- tetragonal (P42/nmc) HfO2 with N on 1.56% of the anion sites and F on 1.56% of the anion sites, stress-free, Hf32O62NF cell: r²SCAN+rVV10 mean bond length at N sites 2.111 Å